DFT results

| compound | space group | case | theory | remark | result |
|---|---|---|---|---|---|
| NdMn6Si6 | P6/mmm | - | PBE | doubtful | cell volume per atom 13.4 Å3/atom |
| La | - | (0001) film, about 9 Å thick | LDA (VWN) | doubtful: the average over energy may be far from the value at the Fermi level itself, and can even change the other way | DOS near E_F (about ±0.2 eV) 2.565 states/eV per atom |